First-principles data

formula, space group, case, functional, remark, result
CdGa2SnO6, "P-3m1, No. 164", biaxially strained by -2% in the (0001) plane, PBE+D3(BJ), -, cell volume per atom 12 Å³ per atom
Pr2Ni3Ge5, "Ibam, No. 72", -, GGA-PBE, -, ΔEf -0.7 eV/atom
VWS2Se2, "P3m1, No. 156", using the TaWS2Se2 cell parameters, LDA, -, average DOS within approximately ±0.2 eV of the Fermi level 0.493 states/eV per atom; spin polarisation near the Fermi level -20.83 %; maximum local spin moment 0.384 μB
ThPt2Si2, "P4/nmm, No. 129", "-3% biaxial strain in (001), no Poisson relaxation", GGA-PBEsol, without LO-TO splitting, highest-frequency Γ mode without LO–TO splitting 428 cm^-1